Formula & Space group & Case & Functional & Remark & ΔE_sub [eV] \\
\hline
YIrGa & Pnma & Sc replacing Y (ScY), 1-in-8 replacement & HSE06 hybrid DFT & - & 0.10 \\
4H-SnS2 & - & Lu replacing Sn (LuSn), 1-in-8 replacement & DFT-LDA & doubtful: it includes the strain energy of another functional's geometry & -2.33 \\
BaMg2Zn2Ge2 & R-3m & Ga replacing Ge (GaGe), 1-in-8 replacement & r2SCAN meta-GGA & - & 0.05 \\
Tl3SCl & C2/m & Ca replacing Tl (CaTl) (next to 3 S), 1-in-18 replacement & r²SCAN+rVV10 & - & -2.06 \\
chalcopyrite CuAlTe2 & - & P replacing Cu (PCu), 1-in-8 replacement & PET-OMat-S (machine-learned potential) & - & 2.22 \\
Cd2Zn4SSe5 & Cm & Hg replacing Zn (HgZn) (site 4 of 4), 1-in-12 replacement & DFT-LDA & - & 1.10 \\
CaAgBi & Cmc21 & Cd substituting for Ag, 1 in 8 & MS1 & doubtful: it includes the strain energy of another functional's geometry & 0.68 \\
CdZn3S2Se2 & P-4m2 & N replacing S (NS), 1-in-8 replacement & PET-OMAD-S (machine-learned potential) & - & 2.78 \\